We ran r2SCAN meta-GGA on a (100) slab of Ge1 Mg1 Sr1 (Pnma, no. 62) (slab thickness = 11.6 Å) and found that its work function is 4.21 eV. When a (100) slab of C1 N2 Nb1 Ti2 (I4mm, no. 107) (slab thickness = 7.6 Å) is calculated with HSE06 hybrid DFT, the work function is 3.10 eV. When a (110) thin film of Al5 Fe4 Ir1 (thickness of about 8 Å, with substitution of the outermost Al by In) is calculated with DFT-LDA, the work function is 4.17 eV. We ran HSE06 hybrid DFT on the (11-20) surface of BaYZn2Ge2 (P-3m1) (8.5 Å film) and found that its work function is 3.21 eV. We ran HSE06 hybrid DFT on a (10-10) film of CaMgAu2 (about 9 Å thick (on the ordered crystal's own axes)) and found that its work function is 3.17 eV. When the (11-20) surface of LaRhGa (P63/mmc) (6.5 Å film) is calculated with r2SCAN meta-GGA (remark: doubtful: the cell's symmetry or starting geometry may have kept it from a lower structure), the work function is 3.42 eV. When a (0001) film of Co (about 15 Å thick) is calculated with DFT (PBEsol), the work function is 4.75 eV. We ran HISS on a (001) slab of Au2 Ni1 (C2/m, no. 12) (slab thickness = 6.7 Å) (remark: doubtful) and found that its work function is 4.74 eV. We ran r2SCAN meta-GGA on the (10-10) surface of Nb2NiAl3 (P63/mmc) (4.4 Å film) and found that its work function is 4.11 eV. We ran r2SCAN meta-GGA on the (11-20) surface of BaMgPdAl (R3m) (8.9 Å film) and found that its work function is 2.91 eV. We ran r2SCAN meta-GGA on the (100) surface of YPt2Cu2 (I4/mmm) (7.5 Å film) and found that its work function is 3.96 eV. We ran DFT-LDA on a (001) slab of Mg1 Ni1 Sc1 (Cmcm, no. 63) (slab thickness = 9.4 Å) and found that its work function is 3.68 eV. We ran r2SCAN meta-GGA on a (100) thin film of B1 Co2 Ge1 Y1 (slab thickness of about 7 Å, indexed in the ordered cell, Co atoms nearest the surface replaced with Cu) and found that its work function is 3.50 eV. We ran HISS on a (100) thin film of Mo1 V3 (roughly 9 Å in thickness, a {100} face of the cubic parent, outermost vanadium substituted with tantalum) and found that its work function is 4.39 eV. In experiments on Te (P3121), the work function is 4.73 eV (approximate, photoelectric threshold). We ran DFT (PBEsol) on a (001) slab of Te (Pm-3m, no. 221) (slab thickness = 13.0 Å) and found that its work function is 4.74 eV. We ran DFT (PBEsol) on a (001) thin film of Ce2 S3 (≈8-Å-thick layer) and found that its work function is 3.66 eV. When a (100) thin film of Ni1 Rh4 Zn1 (slab thickness of about 13 Å, indexed in the ordered cell, Ni atoms nearest the surface replaced with Pt) is calculated with HSE12s, the work function is 4.94 eV. When a (100) slab of Ag2 Zr1 (I4/mmm, no. 139) (slab thickness = 7.0 Å) is calculated with DFT-LDA, the work function is 3.72 eV. When a (100) slab of Cu2 Ge2 Pr1 (I4/mmm, no. 139) (slab thickness = 4.1 Å) is calculated with PBEsol+SOC, the work function is 4.09 eV. When a sheet of Hf2TaS4Se2 (C2/m) (3 layers) is calculated with SCAN+rVV10, the work function is 5.25 eV. We ran vdW-DF2 on a (10-10) slab of Al3 Ru6 Ta1 Ti2 (P-3m1, no. 164) (slab thickness = 11.1 Å) and found that its work function is 4.50 eV. We ran HSE06 hybrid DFT on a (101) slab of Cu1 Ga1 Zr4 (P4/mcc, no. 124) (slab thickness = 6.1 Å) and found that its work function is 3.54 eV. We ran DFT (PBEsol) on the (110) surface of Ti4AlSb (C2/m) (3.4 Å film) and found that its work function is 3.24 eV. When the (100) surface of Hf2CoGe2 (P4/mbm) (12.4 Å film) is calculated with DFT-LDA, the work function is 4.04 eV.